| formula | space group | system | method | remark | ionization potential [eV] |
|---|---|---|---|---|---|
| monoclinic FeAsO4 | P21/c | (001) surface, 11.0 Å film | vdW-DF | not the ground state | 6.2 |
| orthorhombic thallium trifluoride | Pnma | (010) facet, 3.5 Å thick film | r²SCAN | - | 10.1 |
| MgCdO2 | Pmmn | (001) surface, 12.8 Å film | r²SCAN | - | 5.0 |
| monoclinic Ca2AlBiO6 | P21/c | (010) facet, 5.6 Å thick film | PBEsol | - | 5.2 |
| trigonal copper gallium telluride | P3m1 | (11-20) facet, 8.5 Å thick film | HSE06 | doubtful: this k-mesh is coarse for a metal | 5.2 |
| SnPo | F-43m | (110) surface, 7.6 Å film | PBEsol | - | 4.4 |
| rhombohedral NaHgF3 | R3c | (11-20) facet, 11.7 Å thick film | HSE06 | - | 8.4 |
| zirconium monotelluride | - | neutral vacant Te site (VTe) in a sheet, supercell of 36 atoms | HSE06 | doubtful | 3.9 |
| tetragonal BeZn3S4 | I-42m | (100) facet, 10.5 Å thick film | HSE06 | - | 7.1 |
| rhombohedral NaCd4As3 | R-3m | (11-20) facet, 4.4 Å thick film | SOGGA | - | 4.4 |
| HfZrSn2S8 | I-4m2 | (100) surface, 4.2 Å film | HSE06 | - | 6.4 |
| rhombohedral SnPS3 | R-3 | isolated sheet, number of layers: 2 | HSEsol | - | 6.2 |
| orthorhombic lithia | Pnma | (010) facet, 6.2 Å thick film | r²SCAN+rVV10 | - | 4.1 |
| trigonal RbHgBiBr6 | P312 | (11-20) facet, 14.6 Å thick film | mBEEF | - | 7.3 |
| orthorhombic SnGeO4 | Pmmm | (001) facet, 9.8 Å thick film | LDA | - | 6.9 |
| LiSnS2 | R-3m | (10-10) surface, 8.7 Å film | optPBE-vdW | - | 5.2 |
| tetragonal AgTlI2 | I4/mcm | (101) facet, 11.1 Å thick film | HSE06 | - | 6.3 |
| CuC4N2H4Cl2 | - | Zn substituting for Cu (ZnCu) in a sheet, site fraction 1/4 | r²SCAN | - | 5.9 |
| orthorhombic In5PAs4 | Imm2 | (010) facet, 10.7 Å thick film | r²SCAN+D3(BJ) | - | 5.1 |
| monoclinic BaCuBiSe3 | P21/m | (010) facet, 6.2 Å thick film | HSEsol | - | 4.8 |
| tetragonal LiCdPSe4 | I-4 | (100) facet, 15.4 Å thick film | HISS+SOC | - | 6.8 |
| monoclinic SnGe4Si | Cm | (010) facet, H-passivated thin film, t = 6.1 Å | HSE06 | - | 4.9 |
| ε-HFeO2 | Pmn21 | (100) facet, 8.3 Å thick film | PBEsol | doubtful | 5.6 |
| SrY2Te4 | Cmcm | (110) surface, 8.3 Å film | r²SCAN | - | 5.5 |
| hexagonal KHBr2 | P63/mmc | (11-20) facet, 7.7 Å thick film | PBEsol | - | 6.2 |
| ZrS2Br2 | - | isolated sheet | r²SCAN+rVV10 | - | 6.4 |
| rhombohedral NiGeO3 | R-3 | (0001) facet, 13.6 Å thick film | r²SCAN+rVV10 | - | 5.4 |
| AgSbS2 | Pnma | (100) surface, 12.4 Å film | PBEsol | - | 5.5 |
| rhombohedral K3LaBr6 | R-3 | (11-20) facet, 8.2 Å thick film | PBEsol | - | 6.1 |
| monoclinic Hf2SSe3 | P21/m | isolated sheet, number of layers: 2 | TASK | - | 6.1 |
| Sn3Ge2S2Se8 | Cm | sheet, 2 layers | r²SCAN+D3(BJ) | doubtful | 6.2 |
| monoclinic palladium selenite | C2/m | isolated sheet, number of layers: 3 | rVV10 | - | 5.1 |